Simulation summary

Compound; Symmetry; Case; Theory; Work function Φ [eV]
tetragonal aluminum chromium tantalum oxide AlCrTaO6(100) surface; P4_2nm; top layer 3 O, then AlCrTa; DFT-r2SCAN; 6.6
tetragonal gadolinium iron silicide GdFe2Si2(101) surface; I4/mmm; top layer Gd, then Fe; DFT-r2SCAN; 2.4
NiGa5; I4/mcm; (101) surface, ending in half a plane of Ga over Ga; DFT-r2SCAN; 4.4
cubic magnesium silicide MgSi23(110) surface; Pm-3n; top layer 2 Si, then 2 Si, Si and Si; DFT-r2SCAN; 4.5